| Formula | Symmetry | Case | Method | Anharmonic fundamental frequency in the independent-mode approximation [cm⁻¹] | ν_anh(0→2) [cm⁻¹] | Anharmonic v = 0 → 1 transition wavenumber on deuteration (H → D) [cm⁻¹] | Anharmonicity-corrected H/D isotopic wavenumber ratio | Percentage change in wavenumber from harmonic to anharmonic [%] |
|---|---|---|---|---|---|---|---|---|
| zinc-blende aluminum arsenide | F-43m | defect pair of a vacancy on the aluminum sublattice and a hydrogen interstitial defect (V_Al–H_i), charge -2, C3v symmetry, local vibrational mode: the highest of 2, mainly a stretch of As-H | DFT-r2SCAN | 2055 | 3989 | 1487 | 1.382 | -5.3 |